DFT results

crystal  system  theory  result
P21/c Hf₀.₅Zr₀.₅O₂ with 6.25% of the cations replaced by Ba, charge-balanced by O vacancies at 3.12% site concentration  lattice-matched to the polar phase's (001) plane under +2% biaxial strain, own minimum-energy orientation, cation disorder from a single Hf₁₅Zr₁₅Ba₂O₆₂ SQS  r2SCAN+rVV10  cell volume per cation 35.26 Å^3; average in-plane stress (positive = tensile, negative = compressive) -1.8 GPa
antipolar orthorhombic (Pbca) HfO2 with Sn on 37.5% of the cation sites  stress-free, one quasi-random Hf20Sn12O64 cell  r2SCAN+rVV10  cell volume per cation 32.78 Å^3